First-principles data

When the reaction O-H* + Ru(tmm)(CO)3 → O-Ru(CO)3(tmm·H)* (Ru(tmm)(CO)3 = tricarbonyl(trimethylenemethane)ruthenium) at a full inhibitor layer of pyridine (bound by pyridine + H* → C5H6N*; 1.4 per nm²) on amorphous TiO2 with 4.1 OH per nm² (1.46 nm² cell) is calculated with rev-vdW-DF2//r2SCAN+rVV10 (remark: not checked against measurements; one patch of a glass that a learned potential made; the reference layer relaxed to a lower form), the reaction energy with the products still adsorbed, referenced to the separated reactants is -0.31 eV.